DFT results

- bare rutile TiO2(110), surface Ti atom (bonded to 5 O, and to Cl of the adsorbate; 1.3 Å below the adsorbate-free surface's top heavy atom; one of 3 alike) beside the adsorbed product of the step TiCl4 → TiCl3* + Cl*, coverage 0.87 per nm²: PBEsol ΔSCF on r²SCAN+rVV10 geometries (remark: its lab check passed, but had no case like this; its calibration, in a metal, may not carry over; the product may have lower forms; less sure, as electrons probably drifted into a level that the hole pulls down; less sure for a transition metal in a compound) core-level Ti 2p3/2 binding energy (from the vacuum level of the adsorbate-free surface, calibrated to one measured line) 463.40 eV
- bare, unpassivated (100) TiN, surface Ti atom (bonded to 5 N, and to Al of the adsorbate; 0.1 Å below the adsorbate-free surface's top heavy atom) beside the adsorbed product of the step AlEt3 → AlEt2* + Et*, adsorption density 0.86 nm⁻²: r²SCAN ΔSCF on r²SCAN+rVV10 geometries (remark: its lab check passed, but had no case like this; its calibration, in a metal, may not carry over; the product may have lower forms) core-level Ti 2p3/2 binding energy (from the Fermi level, calibrated to one measured line) 454.63 eV
- adsorbate-free Ti (0001) facet, surface Ti atom (bonded to 9 Ti, and to O of the adsorbate; level with the adsorbate-free surface's top heavy atom; one of 2 alike) beside the adsorbed product of the step H2O → OH* + H* (H2O dissociates at a bond to H), adsorption density 0.84 nm⁻²: PBEsol ΔSCF on r²SCAN+rVV10 geometries (remark: its lab check passed, but had no case like this; the product may have lower forms) core-level Ti 2p3/2 binding energy (from the Fermi level, calibrated to one measured line) 453.82 eV, core-level Ti 2p3/2 binding-energy shift (relative to the substrate's own line) 0.08 eV
- orthorhombic Hf0.5Zr0.5O2 slab between the (111) surfaces of two TiN electrodes, with a further 5.6 O atoms per square nanometre, Ti atom (bonded to 3 N at 2.05 to 2.09 Å and 3 O at 2.13 to 2.18 Å; bonded to the added O; in the electrode's outer plane that the polarization points towards) at interstitial O (1.2 Å outside the electrode's outer plane that the polarization points towards) in a stack: PBEsol ΔSCF on r²SCAN geometries (remark: atoms' shifts narrowly missed their lab check; one small model of the interface; the oxide has a head-to-head domain wall; includes a wider rearrangement of the stack; atoms move off their sites) core-level Ti 2p3/2 binding energy (from the Fermi level, calibrated to one measured line) 455.38 eV, core-level Ti 2p binding-energy shift (relative to the mean line inside the electrode without the defect) -0.21 eV, initial-state part of the Ti 2p shift (relative to the mean line inside the electrode without the defect) -0.03 eV, final-state (screening) part of the Ti 2p shift (relative to the mean line inside the electrode without the defect) -0.18 eV